DFT results

r2SCAN+rVV10 predicts that BaInSb (barium indium antimonide) (Pnma, No. 62) has a ħω_p of 0.90 eV, a Fermi velocity vF (rms) of 3.87 ×10⁵ m/s, a ρ0λ product of 259 ×10⁻¹⁶ Ω m², an ωp,min of 0.63 eV, a largest intraband plasma frequency of 1.18 eV and a ρλ product along the best axis of 161 ×10⁻¹⁶ Ω m². DFT-r2SCAN gives the Mg-Ag-Ga compound Mg3Ag4Ga2 (C2/m, No. 12) a ħω_p of 5.68 eV, a Fermi velocity vF (rms) of 9.68 ×10⁵ m/s, a ρ0λ product of 15.8 ×10⁻¹⁶ Ω m², an ωp,min of 5.19 eV, a largest intraband plasma frequency of 5.95 eV and a ρλ product along the best axis of 14.5 ×10⁻¹⁶ Ω m². DFT-r2SCAN predicts that ordered W0.8Mo0.2Cr (P4/mmm, No. 123) has a ħω_p of 5.01 eV, a Fermi velocity vF (rms) of 5.35 ×10⁵ m/s, a ρ0λ product of 11.1 ×10⁻¹⁶ Ω m², an ωp,min of 4.62 eV, a largest intraband plasma frequency of 5.19 eV and a ρλ product along the best axis of 10.6 ×10⁻¹⁶ Ω m². DFT-r2SCAN predicts that LaEuGa3O7 (lanthanum europium gallium oxide) (Cmm2, No. 35) has a ħω_p of 0.93 eV, a Fermi velocity vF (rms) of 1.45 ×10⁵ m/s, a ρ0λ product of 222 ×10⁻¹⁶ Ω m², an ωp,min of 0.92 eV, a largest intraband plasma frequency of 0.94 eV and a ρλ product along the best axis of 206 ×10⁻¹⁶ Ω m². r2SCAN+rVV10 predicts that the Sr-Ni-Ga compound Sr2NiGa (R3m, No. 160) has a ħω_p of 3.84 eV, a Fermi velocity vF (rms) of 4.50 ×10⁵ m/s, a ρ0λ product of 16.1 ×10⁻¹⁶ Ω m², an ωp,min of 2.86 eV, a largest intraband plasma frequency of 4.25 eV and a ρλ product along the best axis of 13.6 ×10⁻¹⁶ Ω m². DFT-r2SCAN predicts that the Ca-Co-Ga compound CaCo2Ga (Pmma, No. 51) has a ħω_p of 4.33 eV, a Fermi velocity vF (rms) of 5.01 ×10⁵ m/s, a ρ0λ product of 15.7 ×10⁻¹⁶ Ω m², an ωp,min of 3.98 eV, a largest intraband plasma frequency of 4.84 eV and a ρλ product along the best axis of 11.6 ×10⁻¹⁶ Ω m². DFT-r2SCAN gives Ni5Ir2GaSi2 (nickel iridium gallium silicide) (P4/mbm, No. 127) a ħω_p of 2.40 eV, a Fermi velocity vF (rms) of 1.89 ×10⁵ m/s, a ρ0λ product of 18.3 ×10⁻¹⁶ Ω m², an ωp,min of 1.78 eV, a largest intraband plasma frequency of 2.66 eV and a ρλ product along the best axis of 15.5 ×10⁻¹⁶ Ω m². r2SCAN+U predicts that Sr4CrTa3O12 (strontium chromium tantalum oxide) (Im-3m, No. 229) has a ħω_p of 2.72 eV, a Fermi velocity vF (rms) of 4.49 ×10⁵ m/s, a ρ0λ product of 31.7 ×10⁻¹⁶ Ω m² and a transport spin polarisation of -100 %. DFT-r2SCAN gives CaEu2IrO6 (calcium europium iridium oxide) (P2_1/c, No. 14) a ħω_p of 0.77 eV, a Fermi velocity vF (rms) of 0.65 ×10⁵ m/s, a ρ0λ product of 61.7 ×10⁻¹⁶ Ω m², an ωp,min of 0.54 eV, a largest intraband plasma frequency of 1.06 eV and a ρλ product along the best axis of 35.2 ×10⁻¹⁶ Ω m². DFT-r2SCAN gives the Cu-Zn-Ga compound Cu8Zn2Ga (C2/m, No. 12) a ħω_p of 8.27 eV, a Fermi velocity vF (rms) of 10.8 ×10⁵ m/s, a ρ0λ product of 8.04 ×10⁻¹⁶ Ω m², an ωp,min of 7.94 eV, a largest intraband plasma frequency of 8.50 eV and a ρλ product along the best axis of 7.65 ×10⁻¹⁶ Ω m². DFT-r2SCAN predicts that TiWC (titanium tungsten carbide) (P2_1/c, No. 14) has a ħω_p of 3.03 eV, a Fermi velocity vF (rms) of 4.18 ×10⁵ m/s, a ρ0λ product of 23.3 ×10⁻¹⁶ Ω m², an ωp,min of 2.88 eV, a largest intraband plasma frequency of 3.20 eV and a ρλ product along the best axis of 20.5 ×10⁻¹⁶ Ω m². DFT-r2SCAN predicts that the Mg-Pt compound Mg5Pt (Pmma, No. 51) has a ħω_p of 5.74 eV, a Fermi velocity vF (rms) of 7.81 ×10⁵ m/s, a ρ0λ product of 12.5 ×10⁻¹⁶ Ω m², an ωp,min of 5.20 eV, a largest intraband plasma frequency of 6.56 eV and a ρλ product along the best axis of 9.68 ×10⁻¹⁶ Ω m².